DFT results

zirconium titanium rhodium antimonide ZrTiRh2Sb2 (Pm, #6) | DFT (r2SCAN) | antimony 5s occupation number per atom 1.5 | occupied Sb 5s band center relative to the valence band maximum -10.00 eV | antimony 5p occupation number per atom 3.6 | occupied Sb 5p band center relative to the valence band maximum -3.34 eV
Sr6Sn2NS (Fm-3m) | r2SCAN+rVV10 | sulfur 3p occupation number per atom 5.4 | normalized first moment of the occupied S 3p projected density of states about EF -3.48 eV
intermetallic ScZr2Ti2 (P4/mbm, #127) | DFT (r2SCAN) | scandium 3d occupation number per atom 1.7 | normalized first moment of the occupied Sc 3d projected density of states about EF -1.19 eV | zirconium 4d occupation number per atom 3.3 | normalized first moment of the occupied Zr 4d projected density of states about EF -1.30 eV | titanium 3d occupation number per atom 2.9 | normalized first moment of the occupied Ti 3d projected density of states about EF -1.17 eV
lanthanum nickel aluminum silicide La2Ni4AlSi (P-3m1, #164) | DFT (r2SCAN) | aluminum 3p occupation number per atom 2.4 | normalized first moment of the occupied Al 3p projected density of states about EF -2.79 eV | silicon 3p occupation number per atom 3.1 | normalized first moment of the occupied Si 3p projected density of states about EF -3.43 eV
intermetallic La4CoIr (Cmmm, #65) | DFT (r2SCAN) | lanthanum 5d occupation number per atom 2.1 | normalized first moment of the occupied La 5d projected density of states about EF -1.85 eV | lanthanum 4f occupation number per atom 0.2 | normalized first moment of the occupied La 4f projected density of states about EF -1.85 eV | cobalt 3d occupation number per atom 8.0 | normalized first moment of the occupied Co 3d projected density of states about EF -1.62 eV
intermetallic Ba12RhPd6 (R-3, #148) | DFT (r2SCAN) | barium 5p occupation number per atom 6.0 | normalized first moment of the occupied Ba 5p projected density of states about EF -14.10 eV | rhodium 4d occupation number per atom 9.1 | normalized first moment of the occupied Rh 4d projected density of states about EF -1.87 eV | palladium 4d occupation number per atom 9.7 | normalized first moment of the occupied Pd 4d projected density of states about EF -2.65 eV
iron boride FeB4 (Pnnm, #58) | DFT (r2SCAN) | iron 3d occupation number per atom 6.8 | normalized first moment of the occupied Fe 3d projected density of states about EF -3.36 eV | boron 2p occupation number per atom 2.4 | normalized first moment of the occupied B 2p projected density of states about EF -6.63 eV
yttrium palladium phosphide YPd5P2 (Immm, #71) | DFT (r2SCAN) | yttrium 4d occupation number per atom 1.9 | normalized first moment of the occupied Y 4d projected density of states about EF -2.93 eV | palladium 4d occupation number per atom 9.2 | normalized first moment of the occupied Pd 4d projected density of states about EF -3.43 eV | phosphorus 3p occupation number per atom 3.6 | normalized first moment of the occupied P 3p projected density of states about EF -4.91 eV
intermetallic Y6MnGa2 (P-62m, #189) | DFT (r2SCAN) | yttrium 4d occupation number per atom 2.0 | normalized first moment of the occupied Y 4d projected density of states about EF -1.23 eV | manganese 3d occupation number per atom 5.5 | normalized first moment of the occupied Mn 3d projected density of states about EF -3.27 eV | gallium 4s occupation number per atom 1.2 | normalized first moment of the occupied Ga 4s projected density of states about EF -5.93 eV
cesium potassium platinum oxide CsK2PtO2 (Pnnm, #58) | r2SCAN+rVV10 | oxygen 2p occupation number per atom 5.1 | occupied O 2p band center relative to the valence band maximum -3.34 eV
C11H7BF9N3 (P21, #4) | r2SCAN+rVV10 | carbon 2p occupation number per atom 2.5 | occupied C 2p band center relative to the valence band maximum -5.36 eV | hydrogen 1s occupation number per atom 0.7 | occupied H 1s band center relative to the valence band maximum -5.31 eV | boron 2p occupation number per atom 0.8 | occupied B 2p band center relative to the valence band maximum -5.94 eV
intermetallic Mg4Ga5Al2 (P2/m, #10) | DFT (r2SCAN) | gallium 4s occupation number per atom 1.3 | normalized first moment of the occupied Ga 4s projected density of states about EF -5.93 eV | gallium 4p occupation number per atom 2.5 | normalized first moment of the occupied Ga 4p projected density of states about EF -3.41 eV | aluminum 3p occupation number per atom 2.5 | normalized first moment of the occupied Al 3p projected density of states about EF -3.64 eV
thallium yttrium iron chloride TlYFeCl6 (C2, #5) | r2SCAN+U+rVV10 | chlorine 3p occupation number per atom 5.5 | occupied Cl 3p band center relative to the valence band maximum -2.49 eV
barium gallium aluminum oxide BaGaAlO4 (C2, #5) | DFT (r2SCAN) | barium 5p occupation number per atom 5.9 | occupied Ba 5p band center relative to the valence band maximum -10.28 eV | gallium 4s occupation number per atom 0.5 | occupied Ga 4s band center relative to the valence band maximum -5.08 eV | gallium 4p occupation number per atom 0.8 | occupied Ga 4p band center relative to the valence band maximum -2.85 eV
intermetallic MgPd (P4/mmm, #123) | DFT (r2SCAN) | palladium 4d occupation number per atom 9.7 | normalized first moment of the occupied Pd 4d projected density of states about EF -3.29 eV
intermetallic Mg2InAl (R-3m, #166) | DFT (r2SCAN) | indium 5s occupation number per atom 1.4 | normalized first moment of the occupied In 5s projected density of states about EF -5.18 eV | indium 5p occupation number per atom 2.6 | normalized first moment of the occupied In 5p projected density of states about EF -3.19 eV | aluminum 3p occupation number per atom 2.7 | normalized first moment of the occupied Al 3p projected density of states about EF -2.95 eV
scandium aluminum germanide Sc2AlGe2 (C2/m, #12) | DFT (r2SCAN) | scandium 3d occupation number per atom 2.0 | normalized first moment of the occupied Sc 3d projected density of states about EF -1.87 eV | aluminum 3p occupation number per atom 2.2 | normalized first moment of the occupied Al 3p projected density of states about EF -4.40 eV | germanium 4s occupation number per atom 1.3 | normalized first moment of the occupied Ge 4s projected density of states about EF -9.18 eV
intermetallic MoNiPdPt (P4mm, #99) | DFT (r2SCAN) | platinum 5d occupation number per atom 8.9 | normalized first moment of the occupied Pt 5d projected density of states about EF -3.81 eV
intermetallic Ca2Ir4Ga3Al (P-4m2, #115) | DFT (r2SCAN) | iridium 5d occupation number per atom 8.3 | normalized first moment of the occupied Ir 5d projected density of states about EF -2.45 eV | gallium 4s occupation number per atom 1.2 | normalized first moment of the occupied Ga 4s projected density of states about EF -7.08 eV | gallium 4p occupation number per atom 2.3 | normalized first moment of the occupied Ga 4p projected density of states about EF -3.39 eV
nickel zirconium telluride NiZrTe2 (Cmce, #64) | r2SCAN+rVV10 | tellurium 5p occupation number per atom 4.3 | normalized first moment of the occupied Te 5p projected density of states about EF -3.26 eV
scandium ruthenium germanide ScRuGe2 (Pbam, #55) | DFT (r2SCAN) | scandium 3d occupation number per atom 1.9 | normalized first moment of the occupied Sc 3d projected density of states about EF -2.25 eV | ruthenium 4d occupation number per atom 7.5 | normalized first moment of the occupied Ru 4d projected density of states about EF -2.68 eV | germanium 4s occupation number per atom 1.4 | normalized first moment of the occupied Ge 4s projected density of states about EF -9.03 eV
zinc zirconium fluoride ZnZrF6 (R-3, #148) | DFT (r2SCAN) | zinc 3d occupation number per atom 10 | occupied Zn 3d band center relative to the valence band maximum -2.16 eV | zirconium 4d occupation number per atom 1.5 | occupied Zr 4d band center relative to the valence band maximum -3.09 eV | fluorine 2p occupation number per atom 5.6 | occupied F 2p band center relative to the valence band maximum -2.15 eV
intermetallic Ag5AuIn2 (Pbam, #55) | DFT (r2SCAN) | silver 4d occupation number per atom 9.8 | normalized first moment of the occupied Ag 4d projected density of states about EF -5.11 eV | gold 5d occupation number per atom 9.7 | normalized first moment of the occupied Au 5d projected density of states about EF -4.82 eV | indium 5s occupation number per atom 1.4 | normalized first moment of the occupied In 5s projected density of states about EF -6.03 eV
intermetallic Hf6NiBi2 (P-62m, #189) | DFT (r2SCAN) | bismuth 6p occupation number per atom 3.6 | normalized first moment of the occupied Bi 6p projected density of states about EF -3.90 eV